Ga3InAsSb3 in Cm was studied in PBEsol (remark: without LO-TO splitting), where its top optical phonon equals 171 cm⁻¹. SnZr2 in P63/mmc was studied in PBEsol (remark: without LO-TO splitting), where its top optical phonon equals 223 cm⁻¹.